First-principles data

compound & space group & case & functional & result \\
\hline
In2GaAlO6 & Cm & - & PBEsol & static dielectric constant 14.0 \\
Li5Sn2Ni5O12 & #5 & - & PBE+U & net magnetic moment 0.38 μB/atom \\
Na2Be2AsSb & #187 & - & SCAN & formation energy -0.34 eV/atom \\
GaAlAs2 & #156 & +2.4% biaxial strain parallel to (0001) & r2SCAN & computed smallest direct gap 1.052 eV \\
Ti8Mo4CN3 & #164 & at p = 8 GPa & r2SCAN & lattice constant a 2.887 Å; lattice constant c 28.11 Å; density 6.717 g/cm³; mean distance to the nearest neighbour 2.255 Å; shortest distance from Mo to its first shell of neighbours 2.835 Å; longest distance from Mo to its first shell of neighbours 2.887 Å \\
Hf2CSi & #166 & - & PBE & density of states within about 0.2 eV of the Fermi level 0.363 states/eV per atom \\
PtP2SnSe6 & #5 & +1% [001] uniaxial strain & r2SCAN+rVV10 & hole mass (harmonic mean over directions) 2.079 m_e \\
TlAlPAs & P3m1 & - & r2SCAN & volume 25.1 Å³/atom \\